formula; symmetry; case; theory; enthalpy of formation [eV/atom]
Zn3Re4Si5O6N10; Cm, no. 8; spin-unpolarized; r2SCAN; -1.2